When P substituting for Ge in GeAs2Te4 (space group R-3m) (1 in 4) is calculated with r2SCAN+rVV10, the unit-cell edge length a is 4.092 Å, the doped-site bond distance d_avg, averaged over the 6 nearest neighbours is 2.936 Å and the relative change in mean atomic volume is 0.307 %. We ran HSE on rhombohedral KBi2SbO6 (space group No. 146) and found that its unit-cell edge length a is 5.948 Å and its unit-cell edge length c is 15.47 Å.